crystal & space group & case & method & remark & E$_{CBM}$ − E$_{CBM}$(InP) for the most stable facet in HSE06 [eV] \\
\hline
MgIn$_2$GeN$_4$ & Pmn2$_1$ & (010) surface, against: InP & band alignment (HSE06, as a correction to r²SCAN+rVV10) & about 0.3 eV more on a face of like energy & 0.33 \\